r²SCAN predicts that ErPdSb (F-43m) has a G-modulus of 49.9 GPa, a Young's modulus of 128 GPa, a Poisson's ratio of 0.29, a volumetric mass density of 9.49 g/cc, a bulk modulus of 100 GPa and a universal anisotropy index (5G_V/GR + KV/KR − 6) of 0.05. Experiment gives ErPdSb (F-43m) a Young's modulus of 123 GPa (half-Heusler, polycrystal, spark plasma sintered, PEM).